a-HfO2 with a surface OH coverage of 6.7 per nm², reaction [C3H3N2]H* + Hf(NMe2)4 → [C3H3N2]Hf(NMe2)3* + HNMe2 (Hf(NMe2)4 = tetrakis(dimethylamido)hafnium) at a full inhibitor layer of imidazole (bound by imidazole + OH* → C3H3N2* + H2O; 3.3 per nm²), 10 Pa gas pressure, 1.19 nm² cell
functional: transition-state theory on ωB97M-V//r2SCAN+rVV10
remark: not checked against measurements; one patch of a glass that a learned potential made; with estimated vibrations
log10 of the net rate per site in s⁻¹, ignoring competing reactions (150 °C): 4.1
log10 of the net rate per site in s⁻¹, ignoring competing reactions (250 °C): 4.0
log10 of the net rate per site in s⁻¹, ignoring competing reactions (350 °C): 3.4